Computed values

Crystal	Space group	Method	Theoretical density [g/cc]	Energy above the convex hull of competing phases [meV/atom]	Cohesion energy [eV atom⁻¹]	DOS at the Fermi level [per eV per atom]
NbYF6	No. 143	r2SCAN	3.64	102	5.68	0.15